compound & system & theory & remark & uncorrected oxygen removal energy at the stoichiometric interface with respect to O₂ at 0 K [eV per O removed] \\
\hline
ferroelectric Pca2_1 Hf₀.₅Zr₀.₅O₂(001) film sandwiched between Ta-terminated TaN(111) electrodes under short-circuit conditions & t = 8 cation planes, cation-ordered alloy, rock-salt TaN strained to lattice-match the film, sharp single-domain model, P measured from the cubic fluorite phase, 1/2 O vacancies per outermost cation at the top interface, P directed toward the top interface & spin-polarized r2SCAN+rVV10 on geometries relaxed without spin & not checked against measurements; an electrode reconstructed; an electrode reconstructed in the reference capacitor; includes any change in the interface's reconstruction & 5.51 \\